Q: What does one-shot HSE06 on r2SCAN+rVV10 orbitals and geometries give for a Pca2_1 ZrO2 (111) slab in vacuum (5 cation layers) (bulk polarization along c, 1×2 supercell, OH⁻ on the positive termination and H⁺ on the negative one, each at a coverage of 1 per 92 Å² cell) (remark: not checked against measurements; includes the effect of the field from its faces' net charge)?
A: The slab energy in excess of the bulk crystal and free H2O at 0 K, divided by the total area of both surfaces is 1.053 J/m², the E_form from bulk monoclinic P21/c and free molecular H2O at 0 K is 363.2 meV per cation and the reaction energy relative to the bare film per pair of charges added to the surfaces, with uptake of H2O (negative if favorable) is -2.196 eV.